Calculations on Ti₂V₃C₅ in #12 with r²SCAN yield a K_0 of 298 GPa.

With r²SCAN+U, we obtain for V₂O₅ in #9 a K_0 of 33 GPa. As measured, V2O5 (Pmmn) has a bulk modulus of 50 GPa.

Calculations on Cr5C4N in Amm2 with GGA-PBEsol yield a K_0 of 379 GPa.

Calculations on Cs₃AlCH₂Te₂ in #61 with r²SCAN yield a K_0 of 11 GPa.

With r²SCAN+U, we obtain for Bi4Ni2O9 in P21/c a K_0 of 114 GPa.

With r²SCAN+rVV10, we obtain for ternary skutterudite Ge₃Ir₂Se₃ in #148 a K_0 of 125 GPa.

With r²SCAN+rVV10, we obtain for ordered LiIn₀.₁₂₅Ga₀.₈₇₅Te₂ in #3 a K_0 of 31 GPa.

Calculations on Cu₃Ta₂O₈ in #2 with r²SCAN+U yield a K_0 of 129 GPa.

Calculations on Be₈SnTe₁₀ in #17 with r²SCAN+rVV10 yield a K_0 of 52 GPa.

With r²SCAN, we obtain for TaIrSi in #62 a K_0 of 279 GPa.

Calculations on Cu₇Co₆ScO₁₄ in #148 with r²SCAN+U yield a K_0 of 188 GPa.

With r²SCAN, we obtain for PaCoSn in #216 a K_0 of 134 GPa.

With r²SCAN, we obtain for AgNi4O5 in C2/m a K_0 of 192 GPa.

Calculations on SrLaC4 in P2/c with r²SCAN yield a K_0 of 65 GPa.

Calculations on Ag₃In₈Ga in #139 with r²SCAN yield a K_0 of 53 GPa.

With r²SCAN, we obtain for AlSnF5 in P212121 a K_0 of 26 GPa.